Computed values

r2SCAN+rVV10 predicts that Y4Rh3PtSbTe3 (space group R3m) has a calculated density of 8.23 g cm⁻³, an E_hull (compound itself excluded from the hull) of 24 meV atom⁻¹ and a cohesive energy (E_coh) of 5.52 eV/atom.